SiS₂ (silicon disulfide), sheet, 180°-twisted bilayer with S directly above non-interfacial S; rVV10; electron affinity: 5.33 eV
BSe (boron monoselenide), sheet, 2L, θ = 180°, Se-over-hollow registry; rVV10; electron affinity: 3.28 eV
GeP, sheet, two layers, turned 180°, P over Ge; HSE06+D3 (remark: doubtful); electron affinity: 4.28 eV
ZrSeHI, sheet, double layer, interlayer rotation 180°, Se at the I top site; vdW-DF-cx (remark: doubtful); electron affinity: 2.67 eV